Crystal, Space group, System, Method, Remark, Result
Ge (germanium), -, "Ag_Ge center, net spin 1 μB at charge -2 and 0 μB at charge -3", hybrid DFT (HSE06), such values missed their lab check, "E_rel (q = -2, from the q = -3 geometry) 0.09 eV; S (q = -2, from the q = -3 geometry) 8.0; accepting-mode phonon energy ħΩ for charge state -2, along the -2/-3 configuration coordinate 11 meV; E_rel (q = -3, from the q = -2 geometry) 0.09 eV; S (q = -3, from the q = -2 geometry) 8.5; accepting-mode phonon energy ħΩ for charge state -3, along the -2/-3 configuration coordinate 11 meV"
monoclinic HfO2, P21/c, "vacancy of O, on the O site with 3 Hf neighbours at a mean 2.08 Å, net spin 1 μB at charge +1 and 0 μB at charge 0, in a metastable form at charge 0", DD-r2SCAN, such values missed their lab check, "E_rel (q = +1, from the q = 0 geometry) 1.10 eV; S (q = +1, from the q = 0 geometry) 36; accepting-mode phonon energy ħΩ for charge state +1, along the +1/0 configuration coordinate 25 meV; E_rel (q = 0, from the q = +1 geometry) 1.02 eV; S (q = 0, from the q = +1 geometry) 35; accepting-mode phonon energy ħΩ for charge state 0, along the +1/0 configuration coordinate 23 meV"
CuAu-I ordered InGaAs2, P-4m2, "Ga on As's site, net spin 0 μB at charge 0 and 1 μB at charge -1", hybrid DFT (HSE06), such values missed their lab check, "E_rel (q = 0, from the q = -1 geometry) 0.21 eV; S (q = 0, from the q = -1 geometry) 23; accepting-mode phonon energy ħΩ for charge state 0, along the 0/-1 configuration coordinate 9 meV; E_rel (q = -1, from the q = 0 geometry) 0.26 eV; S (q = -1, from the q = 0 geometry) 25; accepting-mode phonon energy ħΩ for charge state -1, along the 0/-1 configuration coordinate 10 meV"
zinc-blende boron arsenide, -, Cr_B center, r2SCAN with HSE06 band edges, "unreliable, as a larger cell changes the relaxation energy greatly; this method missed its lab check on levels", Franck–Condon shift for electron capture at charge +1 0.21 eV; avg. phonon energy (e⁻ capture at q = +1) 36 meV
alpha-quartz silicon dioxide, -, "Al_Si center, net spin 2 μB at charge +1 and 1 μB at charge 0", hybrid DFT (HSE06), from an extrapolated curve; such values missed their lab check, "E_rel (q = +1, from the q = 0 geometry) 0.91 eV; S (q = +1, from the q = 0 geometry) 24"
4H-silicon carbide, #186, "Fe_i center, net spin 2 μB at charge 0 and 1 μB at charge -1", HISS, such values missed their lab check, "E_rel (q = 0, from the q = -1 geometry) 0.46 eV; S (q = 0, from the q = -1 geometry) 10; accepting-mode phonon energy ħΩ for charge state 0, along the 0/-1 configuration coordinate 39 meV; E_rel (q = -1, from the q = 0 geometry) 0.50 eV; S (q = -1, from the q = 0 geometry) 11; accepting-mode phonon energy ħΩ for charge state -1, along the 0/-1 configuration coordinate 40 meV"
beta-silicon nitride, -, "Si_N-V_N associate, on the N site with 3 Si neighbours at a mean 1.73 Å and the N site with 3 Si neighbours at a mean 1.74 Å, net spin 1 μB at charge +1 and 0 μB at charge 0, in a metastable form at charge 0", HISS, such values missed their lab check, "E_rel (q = +1, from the q = 0 geometry) 1.01 eV; S (q = +1, from the q = 0 geometry) 17; accepting-mode phonon energy ħΩ for charge state +1, along the +1/0 configuration coordinate 51 meV; E_rel (q = 0, from the q = +1 geometry) 1.03 eV; S (q = 0, from the q = +1 geometry) 17; accepting-mode phonon energy ħΩ for charge state 0, along the +1/0 configuration coordinate 55 meV"
Si (silicon), -, "Ga_Si-C_i associate, net spin 1 μB at charge 0 and 0 μB at charge -1, in a metastable form at charge -1", DD-r2SCAN, such values missed their lab check, "E_rel (q = 0, from the q = -1 geometry) 0.08 eV; S (q = 0, from the q = -1 geometry) 2.3; accepting-mode phonon energy ħΩ for charge state 0, along the 0/-1 configuration coordinate 34 meV; E_rel (q = -1, from the q = 0 geometry) 0.07 eV; S (q = -1, from the q = 0 geometry) 2.1; accepting-mode phonon energy ħΩ for charge state -1, along the 0/-1 configuration coordinate 35 meV"
ZnO (zinc(II) oxide), -, "V_Zn center, net spin 2 μB at charge 0 and 1 μB at charge -1", DD-r2SCAN, such values missed their lab check, "E_rel (q = 0, from the q = -1 geometry) 0.73 eV; S (q = 0, from the q = -1 geometry) 23; accepting-mode phonon energy ħΩ for charge state 0, along the 0/-1 configuration coordinate 26 meV; E_rel (q = -1, from the q = 0 geometry) 0.96 eV; S (q = -1, from the q = 0 geometry) 26; accepting-mode phonon energy ħΩ for charge state -1, along the 0/-1 configuration coordinate 32 meV"
AlN (aluminum nitride), -, "Ge_N center, net spin 3 μB at charge +2 and 2 μB at charge +1", HISS, such values missed their lab check, "E_rel (q = +2, from the q = +1 geometry) 0.79 eV; S (q = +2, from the q = +1 geometry) 16; accepting-mode phonon energy ħΩ for charge state +2, along the +2/+1 configuration coordinate 40 meV; E_rel (q = +1, from the q = +2 geometry) 0.83 eV; S (q = +1, from the q = +2 geometry) 17; accepting-mode phonon energy ħΩ for charge state +1, along the +2/+1 configuration coordinate 41 meV"
GaN (gallium(III) nitride), -, "F_N center, net spin 0 μB at charge +2 and 1 μB at charge +1", DD-r2SCAN, one charge is never the lowest (negative U); such values missed their lab check, "E_rel (q = +2, from the q = +1 geometry) 1.32 eV"
beta-gallia, #12, "Ag_Ga center, on the Ga site with 6 O neighbours at a mean 2.00 Å, net spin 1 μB at charge +1 and 2 μB at charge 0", DD-r2SCAN, such values missed their lab check, "E_rel (q = +1, from the q = 0 geometry) 0.94 eV; S (q = +1, from the q = 0 geometry) 19; accepting-mode phonon energy ħΩ for charge state +1, along the +1/0 configuration coordinate 43 meV; E_rel (q = 0, from the q = +1 geometry) 1.11 eV; S (q = 0, from the q = +1 geometry) 23; accepting-mode phonon energy ħΩ for charge state 0, along the +1/0 configuration coordinate 42 meV"
ordered Hf0.5Zr0.5O2, #7, "H_i center, net spin 0 μB at charge +1 and 1 μB at charge 0", hybrid DFT (HSE06), one charge is never the lowest (negative U); such values missed their lab check, "E_rel (q = +1, from the q = 0 geometry) 1.21 eV; S (q = +1, from the q = 0 geometry) 24; accepting-mode phonon energy ħΩ for charge state +1, along the +1/0 configuration coordinate 45 meV; accepting-mode phonon energy ħΩ for charge state 0, along the +1/0 configuration coordinate 42 meV"
zinc-blende Si0.5Ge0.5, #216, "C_i center, an ordered alloy, net spin 0 μB at charge 0 and 1 μB at charge -1", DFT (r2SCAN), such values missed their lab check, "E_rel (q = 0, from the q = -1 geometry) 0.14 eV; S (q = 0, from the q = -1 geometry) 9.3; accepting-mode phonon energy ħΩ for charge state 0, along the 0/-1 configuration coordinate 15 meV; E_rel (q = -1, from the q = 0 geometry) 0.05 eV; S (q = -1, from the q = 0 geometry) 4.6; accepting-mode phonon energy ħΩ for charge state -1, along the 0/-1 configuration coordinate 12 meV"
monoclinic zirconium oxide, #14, "Os_Zr center, net spin 2 μB at charge +2 and 3 μB at charge +1", DFT (r2SCAN), a lower electronic state was found; such values missed their lab check, "E_rel (q = +2, from the q = +1 geometry) 1.07 eV; S (q = +2, from the q = +1 geometry) 29; accepting-mode phonon energy ħΩ for charge state +2, along the +2/+1 configuration coordinate 31 meV; E_rel (q = +1, from the q = +2 geometry) 1.54 eV; S (q = +1, from the q = +2 geometry) 60; accepting-mode phonon energy ħΩ for charge state +1, along the +2/+1 configuration coordinate 22 meV"
rutile TiO2, P42/mnm, "Ag on Ti's site, net spin 0 μB at charge +1 and 1 μB at charge 0", HISS, the same atoms are lower as another defect; depends on the cell's size; such values missed their lab check, "E_rel (q = +1, from the q = 0 geometry) 0.92 eV; S (q = +1, from the q = 0 geometry) 14; accepting-mode phonon energy ħΩ for charge state +1, along the +1/0 configuration coordinate 57 meV; E_rel (q = 0, from the q = +1 geometry) 1.04 eV; S (q = 0, from the q = +1 geometry) 16; accepting-mode phonon energy ħΩ for charge state 0, along the +1/0 configuration coordinate 59 meV"
α-aluminium oxide, -, "Br_O center, net spin 0 μB at charge +1 and 1 μB at charge 0", DFT (r2SCAN), one charge is never the lowest (negative U); one charge would lose its carrier to a band; from an extrapolated curve; such values missed their lab check, "E_rel (q = 0, from the q = +1 geometry) 2.43 eV"
sinoite (disilicon dinitride oxide), -, "Sn_Si center, net spin 1 μB at charge -1 and 0 μB at charge -2", HISS, one charge is never the lowest (negative U); such values missed their lab check, "E_rel (q = -1, from the q = -2 geometry) 2.32 eV; E_rel (q = -2, from the q = -1 geometry) 2.04 eV"
InP (indium(III) phosphide), -, "Ga_P center, net spin 2 μB at charge +2 and 3 μB at charge +1", HISS, one charge is never the lowest (negative U); the same atoms are lower as another defect; the spin is unsure; from an extrapolated curve; such values missed their lab check, "E_rel (q = +2, from the q = +1 geometry) 0.39 eV; S (q = +2, from the q = +1 geometry) 40"
MgO (magnesia), -, "S_O center, net spin 0 μB at charge +2 and 1 μB at charge +1", HISS, a lower electronic state was found; such values missed their lab check, "E_rel (q = +2, from the q = +1 geometry) 2.21 eV; E_rel (q = +1, from the q = +2 geometry) 3.80 eV"
InGaZnO4 (IGZO), #10, "Mg_Zn-V_O associate, with its cations ordered, on the O site with 3 In + 1 Zn neighbours at a mean 2.12 Å, net spin 0 μB at charge +2 and 1 μB at charge +1", hybrid DFT (HSE06), one charge is never the lowest (negative U); the pair isn't bound at some charges; from an extrapolated curve; such values missed their lab check, "E_rel (q = +1, from the q = +2 geometry) 0.88 eV; S (q = +1, from the q = +2 geometry) 43"
zircon-type hafnium orthosilicate, -, "V_Si center, net spin 1 μB at charge -1 and 2 μB at charge -2, in a metastable form at charge -1", hybrid DFT (HSE06), may be a broken-symmetry spin state; one charge is never the lowest (negative U); the spin is unsure; such values missed their lab check, "E_rel (q = -1, from the q = -2 geometry) 1.31 eV; S (q = -1, from the q = -2 geometry) 43; accepting-mode phonon energy ħΩ for charge state -1, along the -1/-2 configuration coordinate 25 meV; E_rel (q = -2, from the q = -1 geometry) 1.30 eV; S (q = -2, from the q = -1 geometry) 41; accepting-mode phonon energy ħΩ for charge state -2, along the -1/-2 configuration coordinate 26 meV"
GaP (gallium(III) phosphide), -, "O_P center, net spin 0 μB at charge +1 and 1 μB at charge 0", HISS, this level is far from its measurements; such values missed their lab check, "E_rel (q = +1, from the q = 0 geometry) 0.52 eV; S (q = +1, from the q = 0 geometry) 28; accepting-mode phonon energy ħΩ for charge state +1, along the +1/0 configuration coordinate 18 meV; E_rel (q = 0, from the q = +1 geometry) 0.35 eV; S (q = 0, from the q = +1 geometry) 20; accepting-mode phonon energy ħΩ for charge state 0, along the +1/0 configuration coordinate 17 meV"